formula  symmetry  case  theory  computed E_g [eV]
CaSO₂  Aea2, no. 41  -  HSE  3.3
ordered Rb₀.₅Cs₀.₂₅K₀.₂₅AgSe  C2/m, no. 12  -  HSE  1.0
Mo2Si  I4/mcm  +1.8% shear strain between [100] and [001]  HSE  0.0
Cs₄Cu₃Ag  Pmm2, no. 25  -1% (001) biaxial strain  HISS  0.0